Computed values

crystal & space group & method & remark & result \\
\hline
C24H28N2O6 & P-1 & r2SCAN+rVV10 & - & C 2p orbital occupancy per atom 2.8; occupied C 2p band centre relative to the VBM -5.49 eV; H 1s orbital occupancy per atom 0.6; occupied H 1s band centre relative to the VBM -6.49 eV; O 2p orbital occupancy per atom 4.6; occupied O 2p band centre relative to the VBM -4.75 eV \\
MgAgAu & Imm2 & r2SCAN & - & closest Mg–Au contact distance 2.81 Å; closest Mg–Ag contact distance 2.86 Å \\
ordered Cs1.5K0.5SeO3 & P-3m1 & r2SCAN & - & density of states effective mass for electrons 7.9 m_e; CB effective density of states at room temperature 5.5e+20 cm⁻³; splitting between the lowest and second-lowest conduction bands 0.00 eV; hole effective mass 7.6 m_e; m_dh* 11 m_e; effective valence band density of states (300 K) 9.4e+20 cm⁻³ \\
V2CoPt6 & Fmmm & r2SCAN & - & elastic tensor component C44 93.5 GPa; elastic tensor component C55 170 GPa; elastic tensor component C66 100 GPa \\
CrPSe3S & C2/m & r2SCAN+rVV10 & - & shear modulus G 18.7 GPa; E-modulus 46.6 GPa; Poisson ratio 0.25; mass density 4.34 g/cm^3; bulk modulus (K) 24.6 GPa; universal anisotropy index A^U 4.7 \\
ordered BaAg3In0.5Al0.5 & C2/m & r2SCAN & - & reflectance (λ = 450 nm) 54 %; reflectance (λ = 550 nm) 66 %; reflectance (λ = 633 nm) 65 %; reflectance (λ = 650 nm) 66 % \\
Si3As4 & P-43m & r2SCAN & - & electric field gradient (EFG) V_zz at silicon nuclei -0.20 ×10²¹ V/m²; asymmetry parameter of the electric field gradient at Si 0.00; electric field gradient (EFG) V_zz at arsenic nuclei -11.0 ×10²¹ V/m²; asymmetry parameter of the electric field gradient at As 0.00; unsigned quadrupole coupling constant (QCC) of As 82.7 MHz; highest zero-field quadrupole resonance frequency of the As nuclei 41.3 MHz \\
Rb2AgF3 & C2/c & r2SCAN & - & electric field gradient (EFG) V_zz at rubidium nuclei 2.84 ×10²¹ V/m²; asymmetry parameter of the electric field gradient at Rb 0.60; unsigned quadrupole coupling constant (QCC) of Rb 9.18 MHz; highest zero-field quadrupole resonance frequency of the Rb nuclei 4.86 MHz; electric field gradient (EFG) V_zz at silver nuclei 16.2 ×10²¹ V/m²; asymmetry parameter of the electric field gradient at Ag 0.75 \\
Ti2Mo4Si5 & Ibam & r2SCAN & - & ⟨q_Bader⟩(Ti) 1.37 e; ⟨q_Bader⟩(Mo) 0.11 e; ⟨q_Bader⟩(Si) -0.64 e \\
Fe2Co & Cmmm & r2SCAN & metallic, and in good metals electrons carry most of the heat & κ_e at room temperature (Wiedemann–Franz, PBEsol) 230 W/m-K; Pugh ratio (K/G) 1.85; speed of sound (longitudinal) 6.41 km/s; S-wave velocity V_S 3.60 km/s; v_m 4.00 km/s; Θ_D 529 K; minimal lattice thermal conductivity (k_min) 1.5 W/m-K \\
RaSrMnWO6 & F-43m & r2SCAN+U shifted to the HSE06 gap & - & n(0) 2.12; ion-clamped dielectric constant 4.48; real refractive index (589 nm) 2.18; constringence 23; direct-transition absorption onset at α = 1 × 10⁴ cm⁻¹ 3.40 eV; theoretical optical absorption onset relative to E_g 0.18 eV \\
C6H10Cl2N2 & C2/c & r2SCAN+rVV10 & - & Cl 3p orbital occupancy per atom 5.7; occupied Cl 3p band centre relative to the VBM -0.84 eV \\
LaAcIn2Se4 & P2/m & r2SCAN+rVV10 & - & theoretical minimum direct band gap with spin-orbit coupling 1.54 eV \\
Sr2Ca2Ga3 & C2/m & r2SCAN & - & C_abs/V of a small sphere in water (400–700 nm) 33 μm²/μm³; C_abs/V of a small sphere in water (700–1350 nm) 6.4 μm²/μm³ \\
YRh2Si & Cmcm & r2SCAN & - & bulk modulus B_0 157 GPa \\
Ba2RhPtGa6 & R-3m & r2SCAN & - & formation enthalpy -0.65 eV/atom \\